DFT results

* NbMo3 in Cmmm: PET-MAD-S 1.6 (machine-learned potential) isotropic shear modulus μ (Hill approximation) 83.65 GPa, Hill-averaged Young's modulus 214.6 GPa, isotropic Poisson ratio (VRH) 0.283, aggregate compressional wave velocity VP 5.334 km/s, isotropic aggregate VS 2.936 km/s, ΘD (elastic) 384.3 K